First-principles data

Q: What does r²SCAN give for an O atom (bonded to 1 In and 2 Ga; 2.90 Å from the defect) at an O vacancy holding two H (charge +2; as one H on metal and a hydroxyl; the missing O was bonded to 2 In and 1 Ga; nearest metals Ga at 1.8 Å, In at 2.1 Å, In at 3.0 Å, Ga at 3.7 Å and Ga at 3.7 Å) in a-InGaZnO₄ (remark: not checked against measurements; a learned potential made the glass; without the cell's charged background, about 0.2 eV higher per unit of positive charge; with the core hole its sign may differ)?
A: The initial-state O 1s binding-energy shift (relative to its element's mean in the defect-free film) is 0.17 eV and the initial-state O 1s binding-energy shift (relative to the same atom without the defect) is 0.42 eV.